Calculated properties

rhombohedral perovskite CsGeI3; PBEsol; lowest zone-center optical phonon frequency (negative if imaginary): 22.53 cm-1
CdHg2Te3 in Imm2, -2.4% biaxial strain in the (001) plane; MACE-MPA-0 (machine-learned potential); mean atomic volume: 36.2 Å³ per atom
Mg2CdZn3O6 in Cm, -1.5% uniaxial strain along [001]; vdW-DF-cx; mean atomic volume: 12.8 Å³ per atom
Ti2NbTa2C5 in R3m; LAK; density of states within about 0.2 eV of the Fermi energy: 0.282 states/eV per atom